{"compound": "amorphous InGaZnO4 of low density (5.53 g/cm³)", "system": "O atom (bonded to 3 In and 1 Zn at 1.97 to 2.27 Å), defect-free, quenched sample 3", "method": "r2SCAN with semicore states", "remark": "such values missed their lab check; a learned potential made the glass", "quadrupole coupling C_Q of ¹⁷O [MHz]": 1.40}